crystal & symmetry & theory & vt (polycrystal) [km s⁻¹] & Debye temperature (elastic) [K] \\
\hline
Cu₂Ga₆As₃PTe₄ & Fmm2, orthorhombic & PET-MAD-S 1.6+D3(BJ) (machine-learned potential) & 2.431 & 278.1 \\
MgCd₃Se₂Te₂ & Cm, monoclinic & DFT (PBEsol) & 1.648 & 176.5 \\
Ga2SiGeO6 & P31m & MACE-MPA-0 (machine-learned potential) & 3.603 & 515.0 \\
AgAu₃Sn & Cm, monoclinic & DFT (r2SCAN) & 0.869 & 111.2 \\
Sn₂Si₅C & Pm, monoclinic & PET-OMat-S (machine-learned potential) & 3.268 & 393.5 \\
Y₆Zn₃SiGe₂ & C2/m, monoclinic & DFT (r2SCAN) & 2.502 & 295.8 \\
In₄Al₂B₂Sb₅As₃ & Imm2, orthorhombic & MACE-MPA-0 (machine-learned potential) & 1.828 & 202.9 \\
Ba2ScBiO2Te3 & Cm & SevenNet-0 (machine-learned potential) & 1.528 & 164.6 \\
ZrTi₂Co₂Si₃ & Cmcm, orthorhombic & MACE-MPA-0 (machine-learned potential) & 3.860 & 528.0 \\
Y3Sc2InN6 & Pmm2 & DFT (r2SCAN) & 4.626 & 643.5 \\
Cu2GaBSe3S & Pm & PET-MAD-S 1.6 (machine-learned potential) & 2.595 & 325.5 \\
Nb4CrFeB4 & P4/m & DFT (LDA) & 4.833 & 718.5 \\
Zr₃Ti₂O₅ & C2/m, monoclinic & MACE-MPA-0 (machine-learned potential) & 3.139 & 447.9 \\
PdCu₅Ag₃ & Imm2, orthorhombic & MACE-MPA-0 (machine-learned potential) & 1.894 & 260.4 \\
HfZr3Al2 & P-3m1 & DFT (r2SCAN) & 2.970 & 360.3 \\
Y₃LuSc₄In₂N₁₀ & C2, monoclinic & MACE-MPA-0 (machine-learned potential) & 4.405 & 618.0 \\